Calculated properties

According to r2SCAN+U, La2CoHfO6 (P21/c, No. 14) has a theoretical least direct gap of 3.29 eV. According to r2SCAN+rVV10, Rb12K12AgO6Cl11 (C2, No. 5) has a density of 2.71 g/cm³, an energy above competing phases of 33 meV/atom and a cohesive energy of 3.01 eV/atom.